Computed values

* a-GaZnO (Ga:Zn = 1:1), O vacancy holding one H (charge 0; as H on metal; the missing O was bonded to 1 Ga and 2 Zn; nearest metals Zn at 1.5 Å, Zn at 2.1 Å, Ga at 2.7 Å, Ga at 3.0 Å and Ga at 3.4 Å): LAK on r²SCAN geometries (remark: not checked against measurements; a learned potential made the glass; this form is never the stable one in HSE06) standard deviation of the complete electron paramagnetic resonance line shape from hyperfine coupling to indium, gallium and hydrogen nuclei 69.4 mT, overall ESR hyperfine broadening from In, Ga and H nuclei (standard deviation σ, single dominant nucleus excluded) 3.0 mT, participation ratio P of the spin distribution (~160-atom cell, whole cell = 1) 0.041